DFT results

Within r²SCAN with HSE06 band edges, F on O's site in Rb4ThMo4O16 in C2/c (site 8f at 0.18 0.29 0.08, in the growth that favours it most) is found to have a formation energy with Fermi level in mid gap of -0.02 eV.
A dilute Ba solute in HfPdSb in Pnma was studied in r2SCAN meta-GGA (remark: it replaces Hf), where its heat of solution at saturation equals 1.72 eV and its change of volume equals 21.4 Å³ per solute atom.